{"compound": "TiNb4V", "space_group": "No. 2", "method": "DFT (r2SCAN)", "absolute value of eQV_zz/h at the vanadium nucleus [MHz]": 0.813, "highest-frequency V NQR line [MHz]": 0.173}
{"compound": "GdMgCuAs2", "space_group": "P3m1", "method": "DFT (r2SCAN)", "absolute value of eQV_zz/h at the magnesium nucleus [MHz]": 1.87, "highest-frequency Mg NQR line [MHz]": 0.562, "electric field gradient Vzz at Cu [×10²¹ V/m²]": 2.55, "EFG asymmetry parameter η at the Cu site": 0.00, "absolute value of eQV_zz/h at the copper nucleus [MHz]": 13.5, "highest-frequency Cu NQR line [MHz]": 6.77}
{"compound": "Sc2GeTe", "space_group": "No. 194", "method": "DFT (r2SCAN)", "absolute value of eQV_zz/h at the germanium nucleus [MHz]": 6.08, "highest-frequency Ge NQR line [MHz]": 1.01, "electric field gradient Vzz at Te [×10²¹ V/m²]": 0.98, "EFG asymmetry parameter η at the Te site": 0.00}
{"compound": "Ba3MnNb2O9", "space_group": "No. 164", "method": "r2SCAN+U", "absolute value of eQV_zz/h at the niobium nucleus [MHz]": 8.15, "highest-frequency Nb NQR line [MHz]": 1.36}
{"compound": "Y3RhIr2In3", "space_group": "No. 189", "method": "DFT (r2SCAN)", "absolute value of eQV_zz/h at the indium nucleus [MHz]": 53.2, "highest-frequency In NQR line [MHz]": 8.67}
{"compound": "LaPdSn2", "space_group": "No. 11", "method": "DFT (r2SCAN)", "absolute value of eQV_zz/h at the palladium nucleus [MHz]": 24.6, "highest-frequency Pd NQR line [MHz]": 7.38}
{"compound": "γ-MnO(OH)", "space_group": "P21/c", "method": "r2SCAN+U", "absolute value of eQV_zz/h at the hydrogen nucleus [MHz]": 0.162, "highest-frequency H NQR line [MHz]": 0.122}
{"compound": "C7H8IN", "space_group": "No. 19", "method": "r2SCAN+rVV10", "absolute value of eQV_zz/h at the iodine nucleus [MHz]": 1724, "highest-frequency I NQR line [MHz]": 517}
{"compound": "HfTiV2Ge2", "space_group": "I4mm", "method": "DFT (r2SCAN)", "absolute value of eQV_zz/h at the titanium nucleus [MHz]": 15.5, "highest-frequency Ti NQR line [MHz]": 3.32, "electric field gradient Vzz at V [×10²¹ V/m²]": -1.42, "EFG asymmetry parameter η at the V site": 0.21, "absolute value of eQV_zz/h at the vanadium nucleus [MHz]": 1.79, "highest-frequency V NQR line [MHz]": 0.381}
{"compound": "Eu4As2O", "space_group": "No. 139", "method": "r2SCAN+rVV10", "absolute value of eQV_zz/h at the oxygen nucleus [MHz]": 2.70, "highest-frequency O NQR line [MHz]": 0.810}
{"compound": "MgZn2S3", "space_group": "Imm2", "method": "DFT (r2SCAN)", "absolute value of eQV_zz/h at the zinc nucleus [MHz]": 0.998, "highest-frequency Zn NQR line [MHz]": 0.272}
{"compound": "LaNiRhAsP", "space_group": "No. 129", "method": "DFT (r2SCAN)", "absolute value of eQV_zz/h at the arsenic nucleus [MHz]": 94.1, "highest-frequency As NQR line [MHz]": 47.0, "electric field gradient Vzz at P [×10²¹ V/m²]": -0.72, "EFG asymmetry parameter η at the P site": 0.00}
{"compound": "CaMgAl3", "space_group": "I-4m2", "method": "DFT (r2SCAN)", "absolute value of eQV_zz/h at the magnesium nucleus [MHz]": 4.25, "highest-frequency Mg NQR line [MHz]": 1.28}
{"compound": "NaScV2O7", "space_group": "C2", "method": "DFT (r2SCAN)", "absolute value of eQV_zz/h at the scandium nucleus [MHz]": 7.15, "highest-frequency Sc NQR line [MHz]": 1.41, "electric field gradient Vzz at V [×10²¹ V/m²]": 3.65, "EFG asymmetry parameter η at the V site": 0.55, "absolute value of eQV_zz/h at the vanadium nucleus [MHz]": 4.59, "highest-frequency V NQR line [MHz]": 0.953}
{"compound": "LiTaO3", "space_group": "No. 167", "method": "DFT (r2SCAN)", "absolute value of eQV_zz/h at the tantalum nucleus [MHz]": 97.9, "highest-frequency Ta NQR line [MHz]": 21.0, "electric field gradient Vzz at O [×10²¹ V/m²]": 1.68, "EFG asymmetry parameter η at the O site": 0.09, "absolute value of eQV_zz/h at the oxygen nucleus [MHz]": 1.04, "highest-frequency O NQR line [MHz]": 0.312}
{"compound": "Pd2Pt7GaSb2", "space_group": "No. 65", "method": "DFT (r2SCAN)", "absolute value of eQV_zz/h at the gallium nucleus [MHz]": 5.47, "highest-frequency Ga NQR line [MHz]": 2.75, "electric field gradient Vzz at Sb [×10²¹ V/m²]": 6.15, "EFG asymmetry parameter η at the Sb site": 0.26, "absolute value of eQV_zz/h at the antimony nucleus [MHz]": 80.8, "highest-frequency Sb NQR line [MHz]": 23.9}
{"compound": "SrMg3In4", "space_group": "No. 123", "method": "DFT (r2SCAN)", "absolute value of eQV_zz/h at the indium nucleus [MHz]": 48.6, "highest-frequency In NQR line [MHz]": 7.48}
{"compound": "ScPd2Sb", "space_group": "No. 139", "method": "DFT (r2SCAN)", "absolute value of eQV_zz/h at the palladium nucleus [MHz]": 34.5, "highest-frequency Pd NQR line [MHz]": 10.3, "electric field gradient Vzz at Sb [×10²¹ V/m²]": 22.1, "EFG asymmetry parameter η at the Sb site": 0.00, "absolute value of eQV_zz/h at the antimony nucleus [MHz]": 290, "highest-frequency Sb NQR line [MHz]": 87.0}
{"compound": "BaLa2Ni4Ga2", "space_group": "No. 12", "method": "DFT (r2SCAN)", "absolute value of eQV_zz/h at the lanthanum nucleus [MHz]": 47.5, "highest-frequency La NQR line [MHz]": 9.68, "electric field gradient Vzz at Ga [×10²¹ V/m²]": 9.06, "EFG asymmetry parameter η at the Ga site": 0.30, "absolute value of eQV_zz/h at the gallium nucleus [MHz]": 37.5, "highest-frequency Ga NQR line [MHz]": 19.0}
{"compound": "ZrV2Ru5B2", "space_group": "No. 127", "method": "DFT (r2SCAN)", "absolute value of eQV_zz/h at the vanadium nucleus [MHz]": 1.68, "highest-frequency V NQR line [MHz]": 0.328, "electric field gradient Vzz at B [×10²¹ V/m²]": 0.16, "EFG asymmetry parameter η at the B site": 0.18, "absolute value of eQV_zz/h at the boron nucleus [MHz]": 0.157, "highest-frequency B NQR line [MHz]": 0.079}
{"compound": "KLiCeI5", "space_group": "No. 15", "method": "r2SCAN+U", "absolute value of eQV_zz/h at the lithium nucleus [MHz]": 0.016, "highest-frequency Li NQR line [MHz]": 0.009}
{"compound": "Ni2Cu5Ga", "space_group": "No. 55", "method": "DFT (r2SCAN)", "absolute value of eQV_zz/h at the gallium nucleus [MHz]": 18.0, "highest-frequency Ga NQR line [MHz]": 8.98}
{"compound": "KGdW2O8", "space_group": "No. 15", "method": "DFT (r2SCAN)", "absolute value of eQV_zz/h at the gadolinium nucleus [MHz]": 182, "highest-frequency Gd NQR line [MHz]": 95.4, "electric field gradient Vzz at W [×10²¹ V/m²]": 32.0, "EFG asymmetry parameter η at the W site": 0.46}
{"compound": "CeZnAsO", "space_group": "P4/nmm", "method": "DFT (r2SCAN)", "absolute value of eQV_zz/h at the arsenic nucleus [MHz]": 1.79, "highest-frequency As NQR line [MHz]": 0.963, "electric field gradient Vzz at O [×10²¹ V/m²]": 0.43, "EFG asymmetry parameter η at the O site": 0.86, "absolute value of eQV_zz/h at the oxygen nucleus [MHz]": 0.266, "highest-frequency O NQR line [MHz]": 0.072}